Q: What does DFT-HSE06 give for LaRh3Ga2 (P6/mmm, hexagonal)?
A: The formation energy is -1.01 eV per atom.

Q: What does DFT-r2SCAN give for BaAl2Se4 (I4/m, tetragonal)?
A: The formation energy is -1.47 eV per atom.

Task: estimate the DFT-r2SCAN result for Sr2AuZn (R3m, rhombohedral).
Answer: formation energy -0.50 eV per atom

Task: estimate the DFT-PBEsol result for Ba2Zn2SiIn (P-6m2).
Answer: formation energy -0.32 eV per atom

Q: What does DFT-r2SCAN give for Pt2PdSi (Fmmm, orthorhombic)?
A: The formation energy is -0.53 eV per atom.

Task: estimate the r2SCAN+rVV10 result for TaRhCo4 (F-43m, cubic).
Answer: formation energy -0.19 eV per atom

Q: What does AM05 give for In5As2Sb3 (R3m, rhombohedral) (remark: doubtful: it includes the strain energy of another functional's geometry)?
A: The formation energy is -0.12 eV per atom.

Q: What does r2SCAN+rVV10 give for SrIrCoB2 (I-4m2, tetragonal)?
A: The formation energy is -0.46 eV per atom.

Q: What does DFT-HSE06 give for Ag2B (P6_3/mmc, hexagonal)?
A: The formation energy is 0.87 eV per atom.

Task: estimate the DFT-r2SCAN result for LuC3O6H3 (R3m).
Answer: formation energy -1.54 eV per atom

Q: What does DFT-PBEsol give for InGaS2 (Pmn2_1, orthorhombic)?
A: The formation energy is -0.56 eV per atom.

Task: estimate the DFT-r2SCAN result for CdBe3S3Se (Pmm2).
Answer: formation energy -1.00 eV per atom

Task: estimate the DFT-PBEsol result for ZrAuZn2 (P4/mmm, tetragonal).
Answer: formation energy -0.31 eV per atom

Q: What does SCAN give for ZrAuAl (F-43m, cubic) (remark: doubtful: it includes the strain energy of another functional's geometry)?
A: The formation energy is -0.89 eV per atom.

Q: What does DFT-PBEsol give for Ca3SnGe2Te6 (P1, triclinic)?
A: The formation energy is -0.88 eV per atom.

Task: estimate the MS2 result for 2H delafossite AgAlO2 (remark: doubtful: it includes the strain energy of another functional's geometry).
Answer: formation energy -2.12 eV per atom

Q: What does DFT-PBEsol give for CdHg2Zn2Se5 (I-4m2)?
A: The formation energy is -0.44 eV per atom.

Task: estimate the TM result for TaRuAl (Cmcm, orthorhombic) (remark: doubtful: it includes the strain energy of another functional's geometry).
Answer: formation energy -0.39 eV per atom

Task: estimate the DFT-HSE06 result for BaSrAl4S4Se4 (C222, orthorhombic).
Answer: formation energy -1.55 eV per atom

Task: estimate the SevenNet-l3i5 (machine-learned potential) result for Ta2AuAl (I4/mmm, tetragonal).
Answer: formation energy -0.23 eV per atom

Q: What does DFT-HSE06 give for Zn5STe4 (Imm2, orthorhombic) (remark: doubtful: it includes the strain energy of another functional's geometry)?
A: The formation energy is -0.66 eV per atom.

Q: What does DFT-PBEsol give for MoFe2GaN (P4/mmm, tetragonal)?
A: The formation energy is -0.30 eV per atom.

Q: What does PET-MAD-S 1.6 (machine-learned potential) give for Li2SrCaBi2 (P-3m1, trigonal)?
A: The formation energy is -0.99 eV per atom.

Task: estimate the DFT-r2SCAN result for EuVNiAs2 (I-4m2, tetragonal).
Answer: formation energy -0.87 eV per atom